Computed values

compound; space group; system; method; ¹¹⁵In nuclear quadrupole coupling constant [MHz]; integrated spin magnetization in the atom's Voronoi volume [electrons]
IGZO (InGaZnO4); P2/m; vacancy-Al pair (V_In–Al_Zn), Ga and Zn ordered in rows, charge -1, spin 1/2, on the In site with 6 O at a mean 2.19 Å, about Cs symmetry, nucleus: In with 6 O at 2.11 to 2.29 Å, 3.97 Å from the atom with the most spin, mean of 2 alike; DD-PBE0 on HSE06 geometries; -134; 0.000
bixbyite indium oxide; -; substitutional Y impurity at the In site (Y_In), charge +1, spin 1/2, on the In site with 6 O at a mean 2.19 Å, about C2 symmetry, nucleus: In with 6 O at 2.16 to 2.24 Å, 2.24 Å from the atom with the most spin, mean of 2 alike; DD-PBE0 on HSE06 geometries; 153; -0.004